First-principles data

La3PSe2(001) surface in Immm, no. 71, 19.2 Å slab by hybrid DFT (HSE06) => vacuum work function 2.37 eV
Sc3TeSe(010) surface in P2_1/m, no. 11, 7.8 Å slab by DFT (PBEsol) => vacuum work function 3.43 eV
Hf5CoZn4(110) surface in P4/mmm, no. 123, 6.8 Å slab by DFT (PBEsol) => vacuum work function 4.34 eV
MnCu2In in Fm-3m, (110) surface, 6.5 Å film by AM05 => vacuum work function 4.35 eV
Ag8In3(100) surface in C2/m, no. 12, 4.5 Å slab by hybrid DFT (HSE06) => vacuum work function 3.98 eV
Sr2PtIn6(10-10) surface in P-3m1, no. 164, 5.7 Å slab by DFT (PBEsol) => vacuum work function 2.92 eV
Ni3Ge(100) surface in I4/mmm, no. 139, 5.4 Å slab by hybrid DFT (HSE06) => vacuum work function 4.75 eV
Pd3Au2AgSn6(100) surface in C2/m, no. 12, 13.2 Å slab by DFT (r2SCAN) => vacuum work function 4.44 eV
vanadium oxydibromide in Immm, no. 71, nanosheet, layer number N = 1 by DFT (LDA) (remark: doubtful) => vacuum work function 5.85 eV
Nb4AlC2P(11-20) surface in P-6m2, no. 187, 4.8 Å slab by DFT (PBEsol) => vacuum work function 3.92 eV
V2MoMn(110) surface in F-43m, no. 216, 8.3 Å slab by hybrid DFT (HSE06) => vacuum work function 4.76 eV
η-AuSn4(010) surface in Ccce, no. 68, 17.6 Å slab by BLYP => vacuum work function 3.71 eV
MoIr2(001) surface in Cmcm, no. 63, 10.9 Å slab by hybrid DFT (HSE06) => vacuum work function 5.03 eV
Hf5MnRh4(101) surface in P4/mmm, no. 123, 9.4 Å slab by DFT (LDA) => vacuum work function 3.53 eV
In4SbTe3(100) surface in I4/mmm, no. 139, 12.3 Å slab by SOGGA => vacuum work function 4.43 eV
Sr4Cu2Al3(110) surface in C2/m, no. 12, 7.8 Å slab by hybrid DFT (HSE06) => vacuum work function 2.46 eV